Ge(100)-(2×1), with one H on each dimer atom, etch step (*Ge)2(*GeH)GeCl + H2O(g) → (*Ge)2GeCl(OH) + *GeH2 (H2O breaking the Ge-Ge dimer bond), 1.28 nm² cell by HSE06-D3(BJ)//r2SCAN+rVV10 (remark: not checked against measurements) → E$_{ads}$ of the reactant (negative if bound) -0.27 eV, relative energy of the product (separated reactants = 0) 0.02 eV
hydroxylated α-cristobalite SiO$_{2}$(101) with 4.9 single silanols per nm², reaction O-GaEt2* + OH → O-GaEt(OH)* + Et (ligand's substitution by a radical; following O-H* + GaEt3 → O-GaEt2* + C2H6; the grafted Ga is bonded to one O and one OH of the surface), surface supercell of 1.63 nm² by ωB97M-V//r2SCAN+rVV10 (remark: not checked against measurements; an electron probably moves on adsorption; the surface has already gained unpaired spins) → reactant adsorption energy (negative if bound) -1.96 eV
amorphous Si3N4 with 4.3 NH2 and 4.3 NH per nm², etch step (*N)2(*NH)Si(OH) + H2O(g) → (*N)(*NH)Si(OH)2 + *NH (H2O breaking the Si-N back bond (to *N), with a neighbouring group of the surface as the proton's relay), at the Si that starts bonded to O at 1.64, N at 1.71, N at 1.79 and N at 1.86 Å, whose 1.86 Å bond breaks, 1.16 nm² cell by r2SCAN+rVV10 (remark: not checked against measurements; one patch of a glass that a learned potential made; one site of one small amorphous model; the surface is metastable, as it has a lower form) → E$_{ads}$ of the reactant (negative if bound) -0.71 eV
H/Si(110) at a coverage of one H on every top-layer Si atom, etch step (*Si)(*SiH)2Si(CH3) + H2O(g) → (*Si)(*SiH)Si(CH3)(OH) + *SiH2 (H2O breaking the Si-Si chain bond), in-plane cell area of 1.25 nm² by HSE06-D3(BJ)//r2SCAN+rVV10 (remark: not checked against measurements) → E$_{ads}$ of the reactant (negative if bound) -0.17 eV, relative energy of the product (separated reactants = 0) 0.79 eV